Computed values

r2SCAN+rVV10 run on orthorhombic ordered Al0.8In0.2P0.6Sb0.4 in Imm2 (remark: doubtful: it includes the strain energy of another functional's geometry) finished: formation energy referenced to the Imm2 phases of In5P3Sb2 and Al5P3Sb2 = 12.02 meV atom⁻¹